With r2SCAN, we obtain for the (103) surface of CeCo2Ge2 (space group I4/mmm) (ending in Co over Ge) an out-of-plane displacement of outer cobalt atoms (positive away from the slab centre) of -1.03 Å.

With r2SCAN, we obtain for the (0 1 1) face of Hf<sub>2</sub>N<sub>2</sub>S (space group Immm) (N-terminated, with Hf beneath, from the bulk band edges) an IP of 5.50 eV.

Calculations on the As<sub>Te</sub> defect in α-germanium(II) telluride (at the allowed chemical potentials that minimize its formation energy) with r2SCAN+rVV10 with HSE06 band edges yield an E<sub>form</sub> (E<sub>F</sub> at midgap) of 0.11 eV.

With r2SCAN, we obtain for the Si<sub>La</sub>–v<sub>La</sub> complex in hexagonal lanthanum sesquioxide (space group P-3m1) (remark: Si_La–v_La can rearrange into a lower defect) a metastable transition level ε(−/2−) measured from the VBM of 0.36 eV.

Calculations on lutetium sesquioxide (space group Ia-3) with r2SCAN yield a minimum lutetium–oxygen bond distance d<sub>min</sub> of 2.19 Å.

Calculations on the Si<sub>Al</sub> defect in Ba<sub>3</sub>AlF<sub>9</sub> (space group Pnma) with r2SCAN with HSE06 band edges yield a PL FWHM (300 K, hole capture, initial charge -3) of 0.71 eV.

With r2SCAN+rVV10, we obtain for ScHf<sub>3</sub>Te<sub>8</sub> (space group R-3m) a layer thickness between outermost atomic planes of 3.54 Å, an interlayer d-spacing of the bulk of 6.91 Å and a shortest interatomic distance between layers of 4.10 Å.

Calculations on the (10-11) surface of BaTiO3 (space group P63/mmc) (ending in BaO2 (out of BaO3) over Ba, from the bulk band edges) with HSE06 yield an IP of 5.17 eV.

With r2SCAN with HSE06 band edges, we obtain for the C<sub>O</sub> defect in tribarium silicate (space group I4/mcm) (16l site at (0.13, 0.63, 0.34)) (remark: further charges may be stable) an unpaired electron count at charge +3 of 1, an unpaired electron count at charge +1 of 1, an unpaired electron count at charge 0 of 2, an unpaired electron count at charge -1 of 1 and an unpaired electron count at charge -2 of 0.00.

With r2SCAN, we obtain for the (1 0 0) face of zeolite Li-ABW (LiAlSiO<sub>4</sub>·H<sub>2</sub>O) (O-terminated, with H2O beneath, from the bulk band edges) an IP of 7.38 eV.

With r2SCAN, we obtain for a configurationally random alloy of ScP<sub>0.25</sub>V<sub>0.75</sub>O<sub>4</sub> (space group I4<sub>1</sub>/amd) a mean V–O NN distance of 1.70 Å and a mean P–O NN distance of 1.54 Å.

Calculations on the (1 0 0) face of magnesium telluride (space group P4<sub>2</sub>/mnm) (Mg-terminated, with Te beneath) with r2SCAN+rVV10 yield an energy of occupied surface states above the valence band maximum of 0.15 eV and a tensile surface stress τ averaged over in-plane directions of 0.2 N/m.

Calculations on the N<sub>O</sub> defect in ditantalum pentoxide (space group Cm) (site at 0.32 0 0.16, multiplicity 2, Wyckoff letter a) with HSE06 (remark: further charges may be stable) yield a transition level ε(3+/+) measured from the VBM of 1.85 eV, a transition level ε(3+/+) measured down from the CBM of 2.79 eV, a transition level ε(+/−) measured from the VBM of 2.11 eV and a transition level ε(+/−) measured down from the CBM of 2.53 eV.

With r2SCAN, we obtain for the (111) surface of ZnSc2O4 (space group Fd-3m) (ending in half a plane of Sc over Zn, from the bulk band edges) an E<sub>vac</sub> − E<sub>CBM</sub> of 0.78 eV.

Calculations on the (1 1 0) face of Cu<sub>7</sub>Al (space group Fm-3m) (terminated by a half-occupied layer of Cu, with Cu<sub>3</sub>Al beneath) with r2SCAN yield a WF of 4.46 eV.

Calculations on the H<sub>i</sub> defect in monoclinic indium(II) selenide with r2SCAN+rVV10 with HSE06 band edges yield a transition level ε(+/−) measured from the VBM of 0.95 eV and a transition level ε(+/−) measured down from the CBM of 0.62 eV.

With r2SCAN, we obtain for the C<sub>Si</sub>–v<sub>Si</sub> complex in zincblende Si<sub>0.5</sub>Ge<sub>0.5</sub> (space group F-43m) (ordered mixed crystal) (remark: C_Si–v_Si(-2) can rearrange into a lower defect; C_Si–v_Si can rearrange into a lower defect) a transition level ε(−/2−) measured from the VBM of 0.53 eV.

Calculations on Gd8Sn3O8 (space group C2/m) with r2SCAN yield a volume per atom of 19.7 Å³ per atom.

With r2SCAN, we obtain for the (10-10) face of Ca<sub>3</sub>Ga<sub>3</sub>SbSi<sub>2</sub>O<sub>14</sub> (space group P321) (O-terminated, with Ca beneath) an energy of occupied surface states above the valence band maximum of 1.36 eV and a tensile surface stress τ averaged over in-plane directions of -0.9 N/m.

With r2SCAN, we obtain for the (1 0 0) face of YCuO<sub>3</sub> (space group Pnma) (terminated by 2 O, with Y beneath, from the bulk band edges) an E<sub>vac</sub> − E<sub>CBM</sub> of 5.67 eV.

With r2SCAN, we obtain for the (0 0 1) face of BaRh<sub>2</sub>Si<sub>9</sub> (space group C2/c) (Si-terminated, with 2 Si beneath) an out-of-plane displacement of outer silicon atoms (positive away from the slab centre) of -0.23 Å.

Calculations on interstitial Sn in ZrSnF6 (space group P2/c) with r2SCAN+rVV10 with HSE06 band edges (remark: further charges may be stable) yield a transition level ε(−/2−) measured from the VBM of 3.98 eV and a transition level ε(−/2−) measured down from the CBM of 1.05 eV.

Calculations on the Nb<sub>Zr</sub>–Sr<sub>Zr</sub> complex in m-zirconium(IV) oxide with HSE06 (remark: the host may rearrange around Nb_Zr–Sr_Zr(+2); a lower state of Nb_Zr–Sr_Zr(+2) may be missing) yield a spin magnetic moment in the +2 charge state of 1 μB.

Calculations on the (1 0 1) face of Ta<sub>4</sub>Fe<sub>4</sub>Si<sub>7</sub> (space group I4/mmm) (terminated by a half-occupied layer of Ta<sub>2</sub>Si<sub>2</sub>, with 2 Fe beneath) with r2SCAN yield an out-of-plane displacement of outer tantalum atoms (positive away from the slab centre) of -0.35 Å and an out-of-plane displacement of outer silicon atoms (positive away from the slab centre) of -0.47 Å.

With r2SCAN with HSE06 band edges, we obtain for O vacancy in AgIr(SO4)2 (space group C2/m) (site 4i at 0.29 0 0.89, in the growth that favours it most) (remark: further charges may be stable) a defect formation energy at the valence band maximum (q = 0) of 0.83 eV.

Calculations on the (10-10) face of DyZn<sub>5</sub> (space group P6/mmm) (terminated by a half-occupied layer of Zn, with DyZn beneath) with r2SCAN yield a WF of 4.08 eV.

Calculations on dilute-limit Te incorporation in TiVN<sub>2</sub> (space group P4/mmm) with r2SCAN (remark: it replaces V) yield a dissolution energy at saturation of 6.85 eV and a solute relaxation volume of 11.4 Å³ per solute atom.

Calculations on cerium replacing silver in AgMg2InS4 (space group I-42m, tetragonal) with r2SCAN with HSE06 band edges (remark: further charges may be stable) yield a transition level ε(2+/+) measured from the VBM of 2.18 eV and a transition level ε(2+/+) measured down from the CBM of 0.63 eV.

With r2SCAN, we obtain for a random alloy of Fe0.5Mn0.5Al6 (space group Cmcm) a volume per atom of 14.9 Å³ per atom.

Calculations on the (2 0 -1) face of dysprosium oxysulfate (space group C2/c) (terminated by 2 O, with O beneath, from the bulk band edges) with r2SCAN (remark: 4f levels left out) yield an IP of 7.09 eV.

Calculations on the Al<sub>Si</sub> defect in Ba<sub>2</sub>Si<sub>5</sub>N<sub>8</sub> (space group Pmn2<sub>1</sub>) (Wyck. 4b, frac. coords. 0.25 0.66 0.19) with r2SCAN with HSE06 band edges yield an unpaired electron count at charge 0 of 1 and an unpaired electron count at charge -1 of 0.00.

With r2SCAN, we obtain for the (2 1 0) face of TiCuSi (space group Pnma) (Si-terminated, with Ti beneath) a tensile surface stress τ averaged over in-plane directions of 2.4 N/m.